Simulation summary

According to r2SCAN, cubic BN (F-43m) doped with Be on 1.56% of the B sites (1.3×10²¹ cm⁻³) (ordered array of charge-neutral dopants, undoped r2SCAN cell parameters, dopant point group -43m) (remark: not checked against measurements) has a mean nearest-neighbour distance of beryllium of 1.648 Å, a distance of Be from the ideal lattice position of 0.00 Å and an average nearest-neighbor distance of the replaced atom in the undoped crystal of 1.563 Å.